Simulation summary

| crystal | symmetry | theory | volume [Å³ per atom] |
|---|---|---|---|
| Hg2Zn4SeTe5 | P3m1 | HSE06 | 30 |
| Ca4AgSnN2 | Amm2 | MACE-MPA-0 (machine-learned potential) | 21 |